Compound  Symmetry  Method  Remark  Result
rhombohedral ordered Ge$_{1.5}$Sn$_{1.5}$N$_4$  R3  PBEsol  -  mass per unit volume 6.246 g/cm^3; average distance from each atom to its closest neighbor 1.902 Å; unit-cell parameter a 10.06 Å; c-axis length 6.244 Å; average Sn-site bond length (4 nearest neighbors) 2.019 Å
V6CN5  P2/m  r2SCAN  -  mass per unit volume 6.161 g/cm^3; average distance from each atom to its closest neighbor 2.033 Å; unit-cell parameter a 5.032 Å; unit-cell edge length b 2.909 Å; c-axis length 7.138 Å; β (conventional cell) 90.08 degrees
monoclinic RuPdSi$_2$  P2$_1$  PBEsol  -  mass per unit volume 8.349 g/cm^3; average distance from each atom to its closest neighbor 2.450 Å; unit-cell parameter a 4.716 Å; unit-cell edge length b 4.708 Å; c-axis length 4.726 Å; β (conventional cell) 91.72 degrees
CaMnSSe  R3m  PBEsol  not the ground state  mass per unit volume 4.149 g/cm^3; average distance from each atom to its closest neighbor 2.678 Å; unit-cell parameter a 3.892 Å; c-axis length 18.86 Å; average Ca-site bond length (6 nearest neighbors) 2.838 Å